DFT results

Calculations on Ru substituting for one Si atom in the top layer of Si/Ti-terminated Ti₅Si₃(0001) with rev-vdW-DF2 yield a Ru height above the topmost atoms of the clean surface of -0.10 Å, a Ru off-centering distance of 0.15 Å, a distance from the ruthenium atom to its nearest titanium neighbor of 2.40 Å, a net Bader charge of Ru of -1.40 e and a max. host atom displacement of 0.32 Å.